Computed values

r2SCAN predicts that H substituting for N at an a-type threading edge dislocation (TED) in aluminum nitride (AlN) [No. 186] (Burgers vector 1/3⟨11-20⟩, line along [0001], glide plane (1-100), core structure: 4 ring, one defect per 10.0 Å of line) has a nearest-neighbor distance of H in bulk, q = +2 of 2.02 Å and a Lowdin charge of H, bulk defect in charge state +2 of -0.23 e.